compound & symmetry & case & method & remark & top zone-centre optical mode [cm-1] \\
\hline
CaIn2P2 & P6_3/mmc & on the lattice of SrIn2P2 & GGA-PBEsol & without LO-TO splitting & 273 \\
InSbS3 & R3m & - & PBE+D3(BJ) & without LO-TO splitting & 289 \\
ClNSr2 & R-3m & -1% biaxial strain in the (0001) plane & CHGNet 0.3.0+D3(BJ) (machine-learned potential) & without LO-TO splitting & 311 \\
C2SiZr & P3m1 & +2% biaxial strain in the (0001) plane & r2SCAN meta-GGA & without LO-TO splitting & 851 \\